DFT results

compound; symmetry; case; theory; remark; result; experiment
CoNi₄Si₁₀; Immm; (100) plane strained biaxially by -3%; PET-OMat-S (machine-learned potential); -; average volume per atom 12.7 Å3/atom; -
normal spinel Ga₂MgO₄; -; (001) plane strained biaxially by -3%; DFT-PBE; -; calculated bandgap 2.95 eV; -
Al₂LaO₆Y; I-42m; uniaxial ε_[001] = +1%, ε⊥ = 0; RPBE; -; calculated lowest direct band-gap energy E_dir 3.699 eV; -
wurtzite SiGe; P63mc; at 4 GPa; DFT (LDA); -; "theoretical density 4.218 g/cc; average nearest-neighbour interatomic distance 2.340 angstrom; shortest Si–X distance (X any atom) 2.340 angstrom"; -
Mo₄N₅Y; P4/mmm; uniaxial ε_[001] = +3%, ε⊥ = 0; DFT-PBEsol; -; "average nearest-neighbour interatomic distance 1.952 angstrom; shortest Mo nearest-neighbour distance 1.903 angstrom; longest Mo–X distance (X = first-shell neighbor) 1.947 angstrom"; -
CdPbSSe; P4/mmm; -; SevenNet-l3i5 (machine-learned potential); -; lowest zone-centre optic mode frequency (negative when imaginary) -87.19 1/cm; -
AsFMo; R3m; uniaxially strained by +2.25% along [1-100]; rVV10; doubtful; electron band mass 1.14 m_0; -
O₃SiZn; Ibam; -; DFT-PBEsol; -; "a 9.373 angstrom; b 10.95 angstrom; c lattice constant 5.514 angstrom; theoretical density 3.321 g/cc; average nearest-neighbour interatomic distance 1.697 angstrom; shortest O nearest-neighbour distance 1.635 angstrom"; O3SiZn (ilmenite, R-3): density 5.253 g/cm³ (X-ray density, powder X-ray diffraction)
SnSeTe; P3m1; -; optB88-vdW; -; average volume per atom 29.5 Å3/atom; -
AlGaIn₂O₆; R3; (0001) plane strained biaxially by +0.8%; HSE06@PBE; -; calculated lowest direct band-gap energy E_dir 3.452 eV; -
Nb3Sb; Pm-3n; -; WC; doubtful; density of states N(E) averaged over approximately EF ± 0.2 eV 0.497 states/eV per atom; -
Cl₈Hf₃Na₂; R3m; (11-20) plane strained biaxially by +3%; DFT-r2SCAN; -; εzz (z normal to the (11-20) plane) -1.556 %; -
ordered Ta₀.₅Nb₁.₅Mo; P-3m1; shear strain of +2.25% between the [0001] and [1-100] directions; DFT-PBEsol; -; "average nearest-neighbour interatomic distance 2.753 angstrom; shortest Nb nearest-neighbour distance 2.747 angstrom; longest Nb–X distance (X = first-shell neighbor) 2.823 angstrom"; -
H₄KN₂Rb; Pm; -; AM05; -; calculated lowest direct band-gap energy E_dir 2.426 eV; -
TaNb2C3; I4/mmm; -; DFT-PBE; -; density of states N(E) averaged over approximately EF ± 0.2 eV 0.298 states/eV per atom; -
BiNaO₆Pb₂; P4mm; lattice parameters set to NaBiZr₂O₆ values; mBJ; doubtful; mh* (harmonic average over directions) 1.436 m_0; -
HfO₃Sr; Imma; uniaxial ε_[100] = +1%, ε⊥ = 0; HSE06@PBE; -; calculated bandgap 5.83 eV; unstrained HfO3Sr (cubic perovskite, Pm-3m): band gap 6.1 eV
C₂Ge₂Si₃Sn; Pm; (010) plane strained biaxially by +0.8%; DFT-PBE; -; calculated bandgap 0.00 eV; -
AuInLi₄Sn₂; R-3m; -; SCAN; -; density of states N(E) averaged over approximately EF ± 0.2 eV 0.293 states/eV per atom; -
Hf₂N₄TiZr; Cm; (010) plane strained biaxially by +1.5%; PET-OMAD-S (machine-learned potential); -; average volume per atom 11.2 Å3/atom; -
CoMoSi₄; Cmmm; -; PET-OMat-S (machine-learned potential); without LO-TO splitting; maximum zone-center phonon frequency (no LO-TO splitting) 404 1/cm; -
Mg4TeSe3; R3m; -; RPBE; -; average volume per atom 29.6 Å3/atom; -
Pt4SiGe; P-6m2; -; PET-OMat-S (machine-learned potential); -; enthalpy of formation -0.35 eV per atom; -
Sc3GaN4; R-3m; -; DFT-r2SCAN; -; electron band mass 0.37 m_0; -